Calculated properties

crystal, space group, functional, result
VSe4I, C2/c, r²SCAN+rVV10, states at the Fermi level per eV per atom of its element (V 3d) 0.74; states at the Fermi level per eV per atom of its element (Se 4p) 0.046; states at the Fermi level per eV per atom of its element (I 5p) 0.27
Zr9Mo4Fe, P63/mmc, r²SCAN, states at the Fermi level per eV per atom of its element (Zr 4d) 0.78; states at the Fermi level per eV per atom of its element (Mo 4d) 0.78; states at the Fermi level per eV per atom of its element (Fe 3d) 0.95
Pd7GaP2Te2, I4/mmm, r²SCAN, states at the Fermi level per eV per atom of its element (Pd 4d) 0.13; states at the Fermi level per eV per atom of its element (Ga 4s) 0.063; states at the Fermi level per eV per atom of its element (Ga 4p) 0.20; states at the Fermi level per eV per atom of its element (P 3p) 0.29; states at the Fermi level per eV per atom of its element (Te 5s) 0.022; states at the Fermi level per eV per atom of its element (Te 5p) 0.54
diytterbium trisulfide, Ia-3, r²SCAN+rVV10, states at the Fermi level per eV per atom of its element (Yb 5d) 0.020; states at the Fermi level per eV per atom of its element (Yb 4f) 0.61; states at the Fermi level per eV per atom of its element (S 3p) 0.17
ScAg2, I4/mmm, r²SCAN, states at the Fermi level per eV per atom of its element (Sc 3d) 0.59; states at the Fermi level per eV per atom of its element (Ag 4d) 0.022
V4FeGaC2, P-6m2, r²SCAN, states at the Fermi level per eV per atom of its element (V 3d) 0.71; states at the Fermi level per eV per atom of its element (Fe 3d) 0.56; states at the Fermi level per eV per atom of its element (Ga 4s) 0.002; states at the Fermi level per eV per atom of its element (Ga 4p) 0.061; states at the Fermi level per eV per atom of its element (C 2p) 0.042
Ag2SnSbSe4, I4/mmm, r²SCAN+rVV10, states at the Fermi level per eV per atom of its element (Ag 4d) 0.25; states at the Fermi level per eV per atom of its element (Sn 5s) 0.17; states at the Fermi level per eV per atom of its element (Sn 5p) 0.19; states at the Fermi level per eV per atom of its element (Sb 5s) 0.045; states at the Fermi level per eV per atom of its element (Sb 5p) 0.30; states at the Fermi level per eV per atom of its element (Se 4p) 0.46
KPdNpSe3, Cmcm, r²SCAN+rVV10, states at the Fermi level per eV per atom of its element (Pd 4d) 0.71; states at the Fermi level per eV per atom of its element (Np 6d) 0.16; states at the Fermi level per eV per atom of its element (Np 5f) 0.61; states at the Fermi level per eV per atom of its element (Se 4p) 0.33